## one silver atom replacing titanium at a lattice site 4.2 Å below the terminating aluminum layer of the gamma-phase TiAl (110) surface, indices given with respect to the four-atom unit cell
rev-vdW-DF2 results
height of Ag above the clean surface's top atoms: -4.09 Å
displacement of Ag from the lattice site: 0.06 Å
distance from Ag to the nearest Ti: 2.81 Å
distance from Ag to the nearest Al: 2.83 Å
Bader charge of Ag: -1.21 e
largest displacement of a host atom: 0.09 Å

## Ag_Al in Al(111) (site depth 2.4 Å)
rev-vdW-DF2 results
height of Ag above the clean surface's top atoms: -2.32 Å
displacement of Ag from the lattice site: 0.07 Å
distance from Ag to the nearest Al: 2.85 Å
Bader charge of Ag: -1.03 e
largest displacement of a host atom: 0.11 Å

## Ag in place of one Pt atom in the top plane of the Pt(111) surface
rev-vdW-DF2 results
height of Ag above the clean surface's top atoms: 0.30 Å
displacement of Ag from the lattice site: 0.30 Å
distance from Ag to the nearest Pt: 2.84 Å
Bader charge of Ag: 0.23 e
largest displacement of a host atom: 0.06 Å

## Ag_Ru defect 0.2 Å beneath the CsCl-type RuSi(110) surface with mixed Ru/Si termination
rev-vdW-DF2 results
height of Ag above the clean surface's top atoms: 0.30 Å
displacement of Ag from the lattice site: 0.47 Å
distance from Ag to the nearest Si: 2.65 Å
distance from Ag to the nearest Ru: 2.97 Å
Bader charge of Ag: -0.09 e
largest displacement of a host atom: 0.18 Å